Within PBE, a Ni₂GeSi(0 1 0) slab (Pmn2₁) (16.0 Å slab) is found to have a surface energy of 1.63 J m⁻².
a Li₃PS₂Se₂(1 0 0) slab (P4̄2₁m) (15.4 Å slab) was studied in LDA (remark: doubtful: it includes the strain energy of another functional's geometry), where its surface energy equals 0.37 J m⁻².
a CdGa₄As₄S(112̄0) slab (R3m) (4.0 Å slab) was studied in LDA (remark: doubtful: it includes the strain energy of another functional's geometry), where its surface energy equals 0.60 J m⁻².
an InGaTe₂(112̄0) slab (R3̄m) (8.4 Å slab) was studied in PBEsol, where its surface energy equals 0.31 J m⁻².
Within r²SCAN, an Ir(1 1 0) slab (4.1 Å slab) is found to have a surface energy of 3.05 J m⁻².
Within BLYP, a Ca₂PtZn(0 1 0) slab (Amm2) (4.2 Å slab) is found to have a surface energy of 0.69 J m⁻².
Within PBEsol, an YNiSi₃(1 0 0) slab (Cmmm) (3.9 Å slab) is found to have a surface energy of 1.70 J m⁻².
a HfZrSe₄(112̄0) slab (R3̄m) (4.9 Å slab) was studied in r²SCAN, where its surface energy equals -0.13 J m⁻².
a PtNiAl₂(1 1 0) slab (Pmmm) (8.5 Å slab) was studied in PBEsol (remark: doubtful: it includes the strain energy of another functional's geometry), where its surface energy equals 1.67 J m⁻².
an Al₃Ag(1 1 1) slab (Pm3̄m) (9.3 Å slab) was studied in PBE+D3 (remark: doubtful: it includes the strain energy of another functional's geometry), where its surface energy equals 0.90 J m⁻².
Within optB88-vdW, a HfNiSi₄(112̄0) slab (R3̄m) (5.5 Å slab) (remark: doubtful: it includes the strain energy of another functional's geometry) is found to have a surface energy of 1.60 J m⁻².
Within LDA, a dhcp Co(0001) slab (13.9 Å slab) (remark: doubtful: it includes the strain energy of another functional's geometry) is found to have a surface energy of 2.68 J m⁻². When Co (Fm-3m) is measured, the mean surface energy is 2.282 J/m² (high temperature, near melting point).
Within PBE, a Ti(101̄0) slab (P6/mmm) (10.6 Å slab) is found to have a surface energy of 2.42 J m⁻². When Ti (phase not stated) is measured, the mean surface energy is 1.69 J/m² (at melting point).
Within PBE, a PtNiGeSi(0 1 0) slab (P2₁/m) (7.2 Å slab) is found to have a surface energy of 1.38 J m⁻².
a B₂Te₅(1 0 0) slab (I4/m) (12.0 Å slab) was studied in PBE, where its surface energy equals 0.17 J m⁻².
Within vdW-DF2, an In₄AlSb₅(112̄0) slab (R3m) (9.1 Å slab) (remark: doubtful: it includes the strain energy of another functional's geometry) is found to have a surface energy of 0.34 J m⁻².
The (100) surface of Au2SnTe3 (Imm2) (6.8 Å film) was studied in PET-OMAD-S (machine-learned potential), where its surface energy equals 0.21 J m⁻².
Within LDA, the (001) surface of karrooite (MgTi2O5) (Cmcm) (15.2 Å film) (remark: doubtful: it includes the strain energy of another functional's geometry) is found to have a surface energy of 1.62 J m⁻².
The (001) surface of PbCl2-type ThS2 (Pnma) (12.8 Å film) was studied in PBEsol, where its surface energy equals 0.72 J m⁻².
The (110) surface of B33 ZrNi (Cmcm) (6.3 Å film) was studied in PBE, where its surface energy equals 1.91 J m⁻².
a HfO₂(1 0 0) slab (P4₂/nmc) (5.4 Å slab) was studied in PBEsol, where its surface energy equals 1.91 J m⁻².
The (11-20) surface of LaAlH6 (R-3m) (9.7 Å film) was studied in PBE (remark: doubtful: it includes the strain energy of another functional's geometry), where its surface energy equals 0.42 J m⁻².
Within PBEsol, a BiPO₄(0 0 1) slab (Cmcm) (14.4 Å slab) is found to have a surface energy of 0.37 J m⁻².
a hexagonal WSi₂(0001) slab (P6₂22) (11.0 Å slab) was studied in PET-MAD-S 1.6+D3(BJ) (machine-learned potential), where its surface energy equals 2.30 J m⁻².